Relaxed structures from a DFT study of Be on Al's site next to a vacancy of N in AlN (P63mc)

They can include metastable forms, forms that only their symmetry keeps from distorting, and reference structures, such as a clean host or a free molecule. Many lattices were held, and may come from another functional. Learned potentials proposed many of the starting structures, and made any amorphous part.

A supercell with the defect (79 Al, 1 Be and 79 N atoms, charge +2), relaxed in r2SCAN:
159
Lattice="-12.4285 0 0 6.2142 -5.3817 9.9579 -1.5536 13.4542 0" pbc="T T T"
Al -12.436 1.795 -0.001
Al -9.308 1.784 -0.001
Al -6.208 1.776 0.001
Al -3.108 1.798 0.019
Al -4.658 4.491 0.016
Al -1.568 4.484 0.014
Al -12.443 7.169 0.009
Al -6.227 7.227 0.013
Al -3.12 7.174 0
Al -4.67 9.872 0.002
Al -9.281 12.525 0.014
Al -6.204 12.552 0.001
Al -3.108 12.56 0.004
Al -9.316 6.79 0.124
Al -11.21 10.069 0.125
Be -7.38 10.094 0.173
N -7.755 9.875 1.816
N -10.865 -0.9 1.892
N -7.767 -0.898 1.904
N -4.654 -0.901 1.899
N -1.544 -0.901 1.901
N -9.32 1.797 1.897
N -6.217 1.792 1.899
N -3.104 1.801 1.941
N 0.009 1.793 1.895
N -10.869 4.498 1.885
N -7.772 4.495 1.89
N -4.655 4.485 1.939
N -1.559 4.483 1.933
N -9.323 7.18 1.896
N -6.22 7.181 1.903
N -3.106 7.183 1.895
N 0.006 7.178 1.895
N -10.872 9.866 1.895
N -4.653 9.869 1.901
N -1.541 9.862 1.892
Al -10.869 0.9 2.495
Al -7.769 0.896 2.49
Al -4.671 0.885 2.481
Al -1.536 0.888 2.483
Al -9.322 3.586 2.49
Al -6.225 3.58 2.48
Al -3.107 3.588 2.525
Al 0.012 3.581 2.479
Al -10.9 6.274 2.523
Al -7.738 6.275 2.518
Al -4.659 6.3 2.481
Al -1.559 6.293 2.481
Al -9.28 8.996 2.459
Al -6.218 8.981 2.475
Al -3.108 8.974 2.496
Al -0.015 8.952 2.524
Al -10.863 11.693 2.521
Al -7.766 11.654 2.475
Al -4.654 11.661 2.492
Al -1.548 11.66 2.494
N -9.321 -1.795 4.398
N -6.22 -1.801 4.379
N -3.102 -1.792 4.392
N 0.012 -1.8 4.39
N -7.773 0.894 4.389
N -4.681 0.879 4.381
N -1.529 0.882 4.383
N 1.555 0.894 4.392
N -9.325 3.587 4.388
N -6.241 3.584 4.378
N 0.026 3.584 4.37
N -7.77 6.283 4.397
N -4.663 6.309 4.381
N -1.543 6.307 4.372
N 1.554 6.282 4.402
N -9.317 8.973 4.358
N -6.218 8.983 4.38
N -3.099 8.973 4.393
N 0.009 8.972 4.401
N -3.108 3.589 4.54
Al -3.106 1.698 4.913
Al -4.743 4.536 4.914
Al -1.467 4.536 4.919
Al -7.765 -0.898 4.982
Al -4.668 -0.919 4.973
Al -1.54 -0.914 4.979
Al 1.555 -0.896 4.991
Al -9.323 1.79 4.983
Al -6.228 1.786 4.972
Al 0.013 1.797 4.987
Al -7.788 4.486 4.984
Al 1.563 4.483 4.994
Al -9.322 7.188 4.986
Al -6.22 7.201 4.978
Al -3.097 7.186 4.987
Al 0.005 7.187 5.004
Al -7.77 9.869 4.978
Al -4.657 9.867 4.976
Al -1.549 9.868 4.992
Al 1.564 9.868 4.989
N -3.109 1.765 6.848
Al -3.103 3.591 6.763
N -4.688 4.497 6.849
N -1.531 4.499 6.828
N -6.219 -3.589 6.877
N -3.1 -3.594 6.877
N 0.005 -3.593 6.888
N 3.11 -3.588 6.885
N -7.771 -0.897 6.882
N -4.663 -0.903 6.879
N -1.547 -0.899 6.882
N 1.554 -0.892 6.889
N -6.217 1.794 6.879
N -0.005 1.812 6.893
N 3.103 1.793 6.884
N -7.775 4.485 6.882
N 1.541 4.484 6.889
N -9.322 7.181 6.88
N -6.213 7.179 6.877
N -3.094 7.16 6.89
N -0.005 7.169 6.897
Al -4.671 0.889 7.439
Al -1.542 0.894 7.448
Al -6.227 3.583 7.444
Al -4.657 6.291 7.449
Al -6.224 -1.798 7.463
Al -3.103 -1.801 7.457
Al 0.01 -1.8 7.47
Al 3.105 -1.794 7.477
Al -7.777 0.892 7.469
Al 1.548 0.901 7.479
Al -0.02 3.606 7.512
Al 3.093 3.585 7.464
Al -7.77 6.284 7.463
Al -1.548 6.255 7.514
Al 1.556 6.28 7.475
Al -6.214 8.979 7.459
Al -3.1 8.962 7.472
Al 0.005 8.966 7.479
Al 3.105 8.972 7.479
N -4.661 -4.461 9.359
N -1.545 -4.509 9.373
N 1.561 -4.49 9.381
N 4.657 -4.482 9.381
N -6.234 -1.794 9.369
N -3.102 -1.791 9.366
N 0.018 -1.807 9.375
N 3.102 -1.79 9.384
N -4.673 0.892 9.35
N -1.541 0.885 9.354
N 1.531 0.909 9.384
N 4.658 0.898 9.377
N -6.228 3.582 9.353
N -0.064 3.645 9.407
N 3.087 3.581 9.362
N -1.533 6.2 9.409
N -7.758 6.279 9.369
N -4.663 6.3 9.353
N 1.565 6.279 9.372
Al -4.684 -0.95 9.95
Al -1.522 -0.946 9.952
Al 4.598 4.489 9.956
Al -6.239 7.231 9.955
